Calculated properties

* LaTiO2Te in P4/mmm: SevenNet-0 (machine-learned potential) formation energy -1.9 eV per atom
* Pb2ZrSnO6 in P4mm: r2SCAN meta-GGA volume 14 Å³ per atom
* ZrTa5C6 in P-3m1: revPBE density of states within about 0.4 eV of the Fermi level 0.299 states/eV per atom
* Cr2PbGeI2, 2D slab, biaxially strained in plane by +1%: DFT (PBE) (remark: doubtful) density of states within about 0.2 eV of the Fermi level 0.411 states/eV per atom, spin polarisation near the Fermi level 66.38 %